Calculations on In3Li [I4/mmm, tetragonal] with r2SCAN+rVV10 yield a volume of 22.6 Å³/atom.
Calculations on orthorhombic calcium difluoride with PET-MAD-S 1.6 (machine-learned potential) yield a formation energy of -4.23 eV/atom. Experiment gives CaF2 (Fm-3m) a formation enthalpy of -291.5 kcal/mol (298 K).
With HSE06 hybrid DFT, we obtain for AlGaBP3 [P3m1, trigonal] ((0001)-plane biaxial strain: -0.75%) a theoretical smallest direct gap of 2.009 eV.
Calculations on SnInAgTa [Pmmm, orthorhombic] with PET-OMAD-S (machine-learned potential) yield a formation energy of 0.18 eV/atom.
Calculations on Cr2ZrSiC4 [P3m1, trigonal] with AM05 yield a volume of 11.4 Å³/atom.
With PBEsol+DMFT, we obtain for NiCaBa [P2_1/m, monoclinic] (ε_[100] = +1%, uniaxial) a largest lasting moment of a d shell in the paramagnet of 0.081 μB, a largest instantaneous moment of a d shell of 0.884 μB and a mass enhancement of the quasiparticles of 1.141.
Calculations on K3Lu3Se2S4 [C2/m] with optB88-vdW (remark: doubtful: it includes the strain energy of another functional's geometry) yield a formation energy of -2.01 eV/atom.
With DFT (PBEsol), we obtain for ordered Cd0.6Hg0.4Te [R3m, rhombohedral] a bulk modulus of 42 GPa.
Calculations on InSc2N3 [P-3m1, trigonal] (under 8 GPa) with GLLB-SC yield a theoretical smallest direct gap of 3.566 eV.
Calculations on Al2GaLa2Ge [P-6m2, hexagonal] ((0001)-plane biaxial strain: -0.5%) with HSE06 hybrid DFT yield a lowest optical phonon at the zone centre (negative if imaginary) of 22.66 cm⁻¹.
With DFT (PBEsol), we obtain for ZnSrAsH [P3m1, trigonal] a lowest optical phonon at the zone centre (negative if imaginary) of 121.4 cm⁻¹.
Calculations on MoSi2-type PdTi2 ((100)-plane biaxial strain: -3%) with r2SCAN meta-GGA yield a lattice constant c of 9.623 Å, a density of 7.245 g/cm³, a mean distance to the nearest neighbour of 2.706 Å, a shortest distance from Pd to its first shell of neighbours of 2.706 Å, a longest distance from Pd to its first shell of neighbours of 2.706 Å and a strain normal to the (100) plane of 3.064 %. Experiment gives unstrained PdTi2 (C11b, I4/mmm) a = 3.09, c = 10.084 Å.
With PET-OMAD-S (machine-learned potential), we obtain for CdZn3RhSc [R3m, rhombohedral] a formation energy of -0.35 eV/atom.
Calculations on VHf2Ti [F-43m, cubic] with PBEsol+DMFT yield a largest lasting moment of a d shell in the paramagnet of 1.506 μB, a largest instantaneous moment of a d shell of 2.411 μB and a mass enhancement of the quasiparticles of 1.813.
With rVV10, we obtain for ScSb3SeTe5 [Pm, monoclinic] a bulk modulus of 32 GPa.
With AM05, we obtain for V2SiSb3 [P-4m2, tetragonal] (remark: doubtful: it includes the strain energy of another functional's geometry) a formation energy of -0.08 eV/atom.